First-principles data

[r2SCAN+rVV10 shifted to the HSE06 gap] AuCuI2 in Pm, no. 6: refractive index at 589 nm in a direction 38° from the a axis = 2.46, refractive index at 589 nm for light polarized along b = 2.60, RI at 589 nm (35° from the c axis) = 3.04
[r2SCAN+U] BaCl6NpTl in P-31c, no. 163: neptunium site moment = 3.70 μ_B
[r2SCAN meta-GGA] IrRh2Ti in P4/mmm, no. 123: density of states at the Fermi energy = 0.71 per eV per atom
[r2SCAN meta-GGA] Pt2RuSn4 in R-3m, no. 166: interband part of Im ε(ω) at a photon energy of 0.5 eV = 38, interband part of Im ε(ω) at a photon energy of 0.75 eV = 30, interband part of Im ε(ω) at a photon energy of 1 eV = 34, interband part of Im ε(ω) at a photon energy of 1.25 eV = 25, interband part of Im ε(ω) at a photon energy of 1.5 eV = 21, interband part of Im ε(ω) at a photon energy of 2 eV = 16
[HSE06 hybrid DFT] Ba3Sr5Cu4Co4O24 in Cm: maximum absolute site-projected moment within Co spheres = 2.79 μ_B, maximum absolute site-projected moment within Cu spheres = 0.78 μ_B, maximum absolute site-projected moment within O spheres = 0.30 μ_B
[r2SCAN meta-GGA] Au2CTi2 in R-3m, no. 166: C11 = 243 GPa, C12 = 104 GPa, C13 = 111 GPa, C33 = 268 GPa, C44 = 59.0 GPa, C14 = 14.2 GPa
[r2SCAN+U+rVV10] Cl8Cu2OsRb in P-1, no. 2: copper site moment = 0.24 μ_B, osmium site moment = 1.27 μ_B
[HSE06 hybrid DFT] Ce5N6Pa in C2/m, no. 12: maximum absolute site-projected moment within Ce spheres = 0.90 μ_B
[r2SCAN+rVV10] BrHg2IS in C2/m, no. 12: hole effective mass along b = 0.54 mₑ, effective hole mass parallel to a = 7.2 mₑ
[r2SCAN meta-GGA] AuF6O3Ru2 in Cm, no. 8, 99Ru Mössbauer spectrum: ⟨δ⟩ relative to Ru metal = 0.02 mm/s
[r2SCAN meta-GGA] P3Pt4Sr2 in I-4m2, no. 119: electronic density of states N(EF) with SO coupling = 0.51 per eV per atom
[r2SCAN meta-GGA] Cu2GaSe3 in Imm2, no. 44: formation energy per atom = -0.46 eV atom⁻¹
[r2SCAN meta-GGA] double perovskite InIrO6Sr2: bulk/shear modulus ratio = 2.53, longitudinal speed of sound = 5.75 km s⁻¹, vt = 2.92 km s⁻¹, average sound velocity = 3.28 km s⁻¹, θD = 413 K, κL,min = 1.2 W m⁻¹ K⁻¹
[r2SCAN meta-GGA] FI6Li4Mn in F-43m, no. 216: site-averaged Mn spin moment (incl. induced contributions) = 4 μ_B
[r2SCAN+rVV10] CuFr2MnS4 in Fddd, no. 70: electron effective mass mn* (density of states) = 1.0 mₑ, effective density of states at the conduction band edge at 300 K = 2.6e+19 per cm³, separation between the lowest conduction band and the next one of the same spin = 0.00 eV, energy offset to the CBM of the other spin channel = 0.95 eV, effective hole mass = 0.96 mₑ, valence-band density-of-states effective mass = 2.9 mₑ
[r2SCAN meta-GGA] Al8Ir4Sc3 in Fm-3m, no. 225: Sc 3d orbital occupancy per atom = 1.9, centre of gravity of the occupied Sc 3d states with respect to the Fermi energy = -2.28 eV, Ir 5d orbital occupancy per atom = 8.2, centre of gravity of the occupied Ir 5d states with respect to the Fermi energy = -3.30 eV, Al 3p orbital occupancy per atom = 2.3, centre of gravity of the occupied Al 3p states with respect to the Fermi energy = -3.90 eV